Calculated properties

Within DFT (r2SCAN), an O atom (bonded to 1 In and 2 Ga; 3.53 Å from the defect) at an O vacancy holding one H (charge +1; as H on metal; the missing O was bonded to 1 In, 1 Ga and 1 Zn; nearest metals In at 2.0 Å, Zn at 2.0 Å, Ga at 3.4 Å, In at 3.6 Å and Zn at 4.1 Å) in InGaZnO₄ (amorphous, low density, 4.75 g/cm³) (remark: not checked against measurements; a learned potential made the glass; without the cell's charged background, about 0.2 eV higher per unit of positive charge; with the core hole its sign may differ) is found to have an O 1s binding energy shift without final-state effects, relative to the O average in the defect-free film of 0.15 eV and an initial-state O 1s core-level shift (CLS) from the same atom's binding energy in the pristine structure of 0.07 eV.